DFT results

1. galena (PbS) [No. 225], (001) slab, 12.0 Å film: r2SCAN (remark: doubtful: it includes the strain energy of another functional's geometry) γ_surf 0.20 J/m²
2. BSbO4 [I41/amd], (110) surface, 8.9 Å film: MACE-MPA-0 (machine-learned potential) γ_surf 0.94 J/m²
3. Au [Fm-3m], (110) surface, 13.0 Å film: PBEsol γ_surf 1.22 J/m² [experimental value: Au (Fm-3m): mean surface energy = 1.4 J/m² (solid-vapor)]
4. CuAl6 [No. 12], (100) slab, 5.6 Å film: PBEsol γ_surf 1.10 J/m²
5. beta-Sn3N4, (0001) slab, 8.7 Å film: PBEsol (remark: doubtful: it includes the strain energy of another functional's geometry) γ_surf 1.69 J/m²
6. InI [Cmcm], (001) surface, 14.1 Å film: SCAN (remark: doubtful: it includes the strain energy of another functional's geometry) γ_surf 0.14 J/m²
7. antifluorite Li2Se, (111) slab, 13.7 Å film: PBE (remark: doubtful: it includes the strain energy of another functional's geometry) γ_surf 0.28 J/m²
8. BaFe2PAs [No. 107], (100) slab, 3.8 Å film: PBEsol (remark: doubtful) γ_surf 1.49 J/m²
9. ZrTiO4 [No. 18], (010) slab, 10.3 Å film: LAK (remark: doubtful: it includes the strain energy of another functional's geometry) γ_surf 1.36 J/m²
10. Lu2Si3N4O3 [No. 113], (100) slab, 11.4 Å film: r2SCAN γ_surf 2.75 J/m²
11. Ti2VMoN2 [Imm2], (100) surface, 8.0 Å film: r2SCAN γ_surf 2.00 J/m²
12. Cd [Fm-3m], (111) surface, 12.6 Å film: PW91 (remark: doubtful: it includes the strain energy of another functional's geometry) γ_surf 0.18 J/m² [experimental value: Cd (phase not stated): mean surface energy = 0.675 J/m² (563 to 573 K)]
13. SrCo2As2 [No. 139], (101) slab, 7.5 Å film: AM05 γ_surf 1.06 J/m²
14. Gd2O2Se [No. 164], (11-20) slab, 3.9 Å film: PBEsol γ_surf 0.96 J/m²
15. tetragonal WSi2 [No. 139], (101) slab, 6.0 Å film: PBEsol (remark: doubtful: it includes the strain energy of another functional's geometry) γ_surf 2.53 J/m²
16. rutile IrO2, (110) slab, 6.4 Å film: RPBE (remark: doubtful: it includes the strain energy of another functional's geometry) γ_surf 1.23 J/m²
17. elpasolite Cs2KScCl6 [No. 225], (110) slab, 15.7 Å film: PET-OMat-S (machine-learned potential) γ_surf 0.16 J/m²
18. Li2CuAlAs2 [No. 160], (11-20) slab, 8.3 Å film: PET-MAD-S 1.6 (machine-learned potential) γ_surf 0.59 J/m²
19. CaCuP [P63/mmc], (11-20) surface, 6.0 Å film: r2SCAN γ_surf 1.27 J/m²
20. ZnS [No. 136], (001) slab, 7.6 Å film: PBE (remark: doubtful: it includes the strain energy of another functional's geometry) γ_surf 0.53 J/m²
21. Au2S3 [No. 43], (010) slab, 7.2 Å film: PBE γ_surf 0.32 J/m²
22. delta-Al3Ni2 [No. 164], (0001) slab, 14.7 Å film: PET-OMat-S (machine-learned potential) γ_surf 1.67 J/m²
23. ScTiCN [No. 160], (11-20) slab, 9.4 Å film: PBE γ_surf 2.62 J/m²
24. TiSb2 [No. 140], (101) slab, 4.3 Å film: LDA (remark: doubtful: it includes the strain energy of another functional's geometry) γ_surf 1.21 J/m²